DFT results

DFT-r2SCAN predicts that an In atom (bonded to 4 O and 1 H; to 5 O without the defect; 1.90 Å from the defect) at an O vacancy holding one H (charge +1; as H on metal; the missing O was bonded to 1 In, 1 Ga and 1 Zn; nearest metals Zn at 1.9 Å, In at 2.1 Å, Ga at 2.7 Å, Zn at 3.4 Å and Zn at 3.4 Å) in low-density non-crystalline InGaZnO$_{4}$ (mass density 5.53 g/cm³) (remark: such values missed their lab check, which had only other elements; a learned potential made the glass; includes a lasting rearrangement of the glass) has a ¹¹⁵In nuclear quadrupole coupling constant (C_Q) of -267 MHz and a quadrupolar asymmetry of 0.85.
LAK on r2SCAN geometries gives an In atom (bonded to 5 O at 2.06 to 2.23 Å) in amorphous form of In$_{2}$O$_{3}$ (defect-free, melt-quenched sample 4) (remark: such values missed their lab check, which had only other elements; a learned potential made the glass) a ¹¹⁵In nuclear quadrupole coupling constant (C_Q) of 123 MHz.